According to r²SCAN+rVV10, a parallel bilayer of MoSi2N4 with its upper layer shifted 5/12 of the cell's long diagonal from AbBcBbA AbBcBbA stacking (at +2% biaxial strain, sites lettered from the bottom, anions in capitals, AbBcBbA BcCaCcB is at 1/3) (remark: not checked against measurements) has an energy relative to AbBcBbA BcCaCcB stacking of 8.04 meV per unit cell, an interlayer spacing between the facing atomic planes of 3.034 Å and an electrostatic potential step (vacuum above minus below) of 106.9 mV.